Simulation summary

| Crystal | System | Theory | Remark | Result |
|---|---|---|---|---|
| amorphous In-Ga-Zn oxide (In:Ga:Zn = 10:1:1) | O atom (bonded to 4 In; to 3 In without the defect; 3.27 Å from the defect) at an O vacancy (charge 0; the missing O was bonded to 2 In and 1 Ga; nearest metals In at 1.7 Å, Ga at 1.8 Å, In at 2.6 Å, Zn at 3.7 Å and Ga at 3.8 Å) | r2SCAN | such values missed their lab check; a learned potential made the glass | electric quadrupole coupling constant C_Q of the O-17 nucleus 5.61 MHz; quadrupole asymmetry parameter η 0.56 |
| amorphous oxide of In and Ga in the atomic ratio 2:1 | O atom (bonded to 4 In at 2.10 to 2.25 Å), quenched, defect-free, sample ID 6 | HSE06 on r2SCAN geometries | such values missed their lab check; a learned potential made the glass | electric quadrupole coupling constant C_Q of the O-17 nucleus 1.93 MHz |